Calculated properties

r2SCAN meta-GGA gives ThAl₄C₄ (I4/m, #87) an electron density of states mass of 1.3 m_e, an effective density of conduction states at 300 K of 3.7e+19 per cm³, a distance to the next conduction band of 1.31 eV, a hole mass of 0.99 m_e, a hole density of states mass of 1.8 m_e and an effective density of valence states at 300 K of 5.9e+19 per cm³.
r2SCAN+rVV10 gives AgMg2InSe4 (I-42m) an electron density of states mass of 0.17 m_e, an effective density of conduction states at 300 K of 1.8e+18 per cm³, a distance to the next conduction band of 1.58 eV, a hole mass of 1.1 m_e, a hole density of states mass of 2.9 m_e and an effective density of valence states at 300 K of 1.3e+20 per cm³.
r2SCAN+U predicts that Ca₂Cr₂O₇ (C2/m, #12) has an electron density of states mass of 5.4 m_e, an effective density of conduction states at 300 K of 3.1e+20 per cm³, a distance to the next conduction band of its spin of 0.12 eV, a hole mass of 13 m_e, a hole density of states mass of 11 m_e and an effective density of valence states at 300 K of 9.5e+20 per cm³.
r2SCAN+rVV10 gives Ba₂PmInS₅ (Cmc2₁, #36) an electron density of states mass of 0.36 m_e, an effective density of conduction states at 300 K of 5.4e+18 per cm³, a distance to the next conduction band of 0.31 eV, a hole mass of 1.2 m_e, a hole density of states mass of 1.5 m_e and an effective density of valence states at 300 K of 4.7e+19 per cm³.
r2SCAN+rVV10 gives Tl₈PaSe₆ (R3̄, #148) an electron density of states mass of 0.65 m_e, an effective density of conduction states at 300 K of 1.3e+19 per cm³, a distance to the next conduction band of its spin of 0.54 eV, a distance to the conduction bottom of the other spin of 0.04 eV, a hole density of states mass of 9.6 m_e and an effective density of valence states at 300 K of 7.5e+20 per cm³.
r2SCAN+rVV10 predicts that ThOI (R-3m) has an electron density of states mass of 1.0 m_e, an effective density of conduction states at 300 K of 2.6e+19 per cm³, a distance to the next conduction band of 0.66 eV, a hole mass of 2.1 m_e, a hole density of states mass of 10 m_e and an effective density of valence states at 300 K of 7.9e+20 per cm³.
r2SCAN+rVV10 predicts that CsBiMnSe₃ (Cmcm, #63) has an electron density of states mass of 2.5 m_e, an effective density of conduction states at 300 K of 9.8e+19 per cm³, a distance to the next conduction band of its spin of 0.00 eV, a hole mass of 0.77 m_e, a hole density of states mass of 1.1 m_e and an effective density of valence states at 300 K of 3e+19 per cm³.
r2SCAN+rVV10 gives GaTeS3 (P21/c) an electron density of states mass of 2.1 m_e, an effective density of conduction states at 300 K of 7.7e+19 per cm³, a distance to the next conduction band of 0.00 eV, a hole mass of 0.26 m_e, a hole density of states mass of 2.1 m_e and an effective density of valence states at 300 K of 7.7e+19 per cm³.